Simulation summary

Within TASK, interstitial H near the interface of amorphous Al2O3 on β-Ga2O3(-201) (1.2 Å into the amorphous Al2O3 from interface 2, bonded to 1 O at charge +1, bonded to 1 Ga at charge -1) (remark: one site in one model; the same calculation in HSE06 missed its lab check) is found to have a transition level above valence band of β-Ga2O3 (+1/-1) of 3.33 eV.